Computed values

With revPBE+D3(BJ), we obtain for Cs2PbSnIBr5 (space group Pmmm) (remark: doubtful: the cell and its end members may not have kept one structure) an excess enthalpy over a mechanical mixture of P4/mmm Cs2PbSnBr6 and P4/mmm Cs2PbSnI6 of 14.11 meV per atom.